First-principles data

Be3 Ge1 Mg1 N4 (10-11) (P3m1)
functional: r²SCAN
remark: may be polar
surface energy γ: 1.38 J/m2

Cs1 Cu1 Hf1 Te3 (010) (Cmcm)
functional: r2SCAN+rVV10
surface energy γ: 0.34 J/m2

Bi1 Tl1 (310) (Pm-3m)
functional: r²SCAN
surface energy γ: 0.04 J/m2

Cs2Ba2Mg7Ga4F24 (Fd-3m), (100) surface
functional: r²SCAN
surface energy γ: 0.41 J/m2

Al1 La1 O5 Sr2 (100) (P21/c)
functional: r²SCAN
surface energy γ: 1.01 J/m2

O3 Pa1 Tl1 (210) (Pm-3m)
functional: r²SCAN
surface energy γ: 0.94 J/m2

Cu2VTe2 (R-3m), (11-23) surface
functional: r2SCAN+rVV10
remark: may be polar
surface energy γ: 0.94 J/m2

Ba1 Ni2 P8 (011) (Imm2), treated as non-magnetic
functional: r²SCAN
remark: perhaps lowered by a distortion
surface energy γ: 0.34 J/m2

Li1 Lu1 Te4 Zn2 (11-20) (R3m)
functional: r2SCAN+rVV10
surface energy γ: 0.56 J/m2

Ge1 Nb4 Ni1 (100) (I422), treated as non-magnetic
functional: r²SCAN
surface energy γ: 2.70 J/m2

Ca1 O2 Sc1 (311) (Fd-3m)
functional: r²SCAN
surface energy γ: 1.00 J/m2

Bi2 Pb1 Te4 (20-1) (C2/c)
functional: r2SCAN+rVV10
surface energy γ: 0.34 J/m2